First-principles data

With r2SCAN, we obtain for ScNbC (Pmmn, orthorhombic) a nearest neighbours (Nb–C) of 2.20 Å and a nearest neighbours (Sc–C) of 2.25 Å. Calculations on CaPdGe (Imm2) with r2SCAN yield a nearest neighbours (Pd–Ge) of 2.56 Å, a nearest neighbours (Ca–Ge) of 3.04 Å and a nearest neighbours (Ca–Pd) of 3.04 Å. Calculations on C9H9NO3 (P-1, triclinic) with r2SCAN+rVV10 yield a nearest neighbours (C–H) of 1.08 Å, a nearest neighbours (O–N) of 1.24 Å, a nearest neighbours (C–O) of 1.34 Å and a nearest neighbours (C–C) of 1.35 Å. With r2SCAN+U, we obtain for Cs3SrMn2F9 (P-3m1, trigonal) a nearest neighbours (Mn–F) of 2.12 Å, a nearest neighbours (Sr–F) of 2.39 Å and a nearest neighbours (Cs–F) of 3.12 Å.